Simulation summary

With HISS + transition-state theory with r2SCAN prefactors, we obtain for interstitial hydrogen in amorphous indium tungsten oxide (In:W = 14:1) (remark: a learned potential made the glass; the activation energy is too high, to judge by measurements on In-Ga-Zn oxides) a σ(E<sub>a</sub>) of the defect diffusivity across samples, q = +1, T = 100–400 °C of 0.22 eV.